Calculated properties

| formula | space group | method | remark | result |
|---|---|---|---|---|
| AgPS₃ | Immm | DFT (PBEsol) | doubtful | direction-averaged optical dielectric constant 6.055; n∞ (orientational average) 2.461 |
| K2CrO2 | P-3m1 | BLYP | - | DOS within ~0.2 eV of EF 0.263 states/eV per atom; spin polarization near the Fermi level 36.78 %; maximum spin magnetic moment on a single atom 2.917 Bohr magnetons |
| ZrCu₂P₂ | P-3m1 | DFT-LDA | - | heat of formation -0.75 eV per atom |
| In₂GaP₂Bi | Cm | r2SCAN meta-GGA | - | volume 27.3 Å^3/atom |